With r2SCAN, for the best-conducting or the mean polarisation, we obtain for MgGa (space group P42/mnm) an energy of the lowest-lying plasmon mode for the most conducting or the mean polarization of 12.49 eV.
With r²SCAN, we obtain for NaBi2Sb3O11 (space group Pn-3) an E_f of -1.6 eV/atom.
With r²SCAN, we obtain for RaTiO3 (space group P4mm) a cell volume per atom of 14 Å³ per atom.
With r²SCAN, we obtain for the Rb2HgGe(100) surface (space group Cmcm) an IP of 1.5 eV.